DFT-r2SCAN gives O4SiTh (space group I41/amd) a bulk elastic modulus of 179 GPa.
WC gives O2Sc6TaV (space group Fm-3m) an average DOS within approximately ±0.2 eV of the Fermi level of 1.031 states/eV per atom, a near-EF spin polarization of -38.31 % and a largest single-site spin moment (m_max) of 2.285 Bohr magnetons.